## Eu1 O6 Sc4 (space group Cmcm)
r²SCAN results
volume: 11.9 Å^3/atom

## KY2PS2 (space group P-3m1), neutral S vacancy
r²SCAN results
total magnetic moment change ΔM upon vacancy formation: 1.05 μB

## Cs2Rb6K6Si4Te3F24 (space group R-3m), (0001) surface
r²SCAN results
remark: about 0.8 eV more on a face of like energy
EA (semi-local DFT): -0.07 eV
ionisation potential from a semi-local functional: 2.63 eV

## Al3 Gd2 N2 O10 Si2 Y1 (space group I41/a)
r²SCAN results
bulk modulus K: 189 GPa